{"formula": "Bi3GaS3Te3", "sg": "Pm", "xc": "MGGAC", "optical transition energy (median) [eV]": 3.628}
{"formula": "AgAuS", "sg": "Ima2", "xc": "rev-vdW-DF2", "optical transition energy (median) [eV]": 3.471}
{"formula": "HI3", "sg": "P2_1/m", "xc": "MVS", "optical transition energy (median) [eV]": 5.049}
{"formula": "ordered Mg0.5Cd0.5Se", "sg": "Amm2", "case": "(100) biaxial strain, ε_∥ = +1%, ε_⊥ = 0", "xc": "DFT (PBEsol)", "optical transition energy (median) [eV]": 5.248, "energy relative to the unstrained structure [meV per atom]": 0.590, "mean in-plane stress (negative in compression) [GPa]": 0.471}
{"formula": "antimony trisulfide", "sg": "R-3c", "xc": "HSE06+BSE", "optical transition energy (median) [eV]": 3.689}
{"formula": "cadmium metaniobate", "sg": "C2/m", "case": "biaxially strained by -1.2% in the (001) plane", "xc": "DFT (PBEsol)", "optical transition energy (median) [eV]": 7.196, "energy relative to the unstrained structure [meV per atom]": 2.783, "mean in-plane stress (negative in compression) [GPa]": -2.690}
{"formula": "8H-silicon carbide", "xc": "DFT-LDA", "optical transition energy (median) [eV]": 7.280}
{"formula": "Ga2Al4P5As", "sg": "P3m1", "case": "(0001) biaxial strain, ε_∥ = -4.5%, ε_⊥ = 0", "xc": "DFT (PBEsol)", "optical transition energy (median) [eV]": 4.726, "energy relative to the unstrained structure [meV per atom]": 60.44, "mean in-plane stress (negative in compression) [GPa]": -11.27}
{"formula": "ScSiO", "sg": "R-3m", "case": "on the lattice of YSiO", "xc": "r2SCAN meta-GGA", "optical transition energy (median) [eV]": 3.245}
{"formula": "CuBSSe", "sg": "Cc", "xc": "r2SCAN meta-GGA", "optical transition energy (median) [eV]": 5.409}
{"formula": "YbZnSbF", "sg": "P4/nmm", "xc": "DFT (PBEsol)", "remark": "4f levels left out", "optical transition energy (median) [eV]": 3.695}
{"formula": "potassium niobate", "sg": "Pm-3m", "case": "+1% uniaxial deformation along [001]", "xc": "DFT (PBEsol)", "optical transition energy (median) [eV]": 5.018, "energy relative to the unstrained structure [meV per atom]": 1.402, "σ_uniaxial (tensile > 0) [GPa]": 3.730}
{"formula": "Cs2RbAsF6", "sg": "Fm-3m", "xc": "r2SCAN meta-GGA", "optical transition energy (median) [eV]": 12.34}
{"formula": "Mg2AsN3", "sg": "Cmc21", "xc": "HSE06+BSE", "optical transition energy (median) [eV]": 7.808}
{"formula": "Y2Ga4ScAlN8", "sg": "Amm2", "xc": "revTPSS", "optical transition energy (median) [eV]": 5.788}
{"formula": "PbMgSe2", "sg": "Pmmn", "xc": "rev-vdW-DF2", "optical transition energy (median) [eV]": 2.972}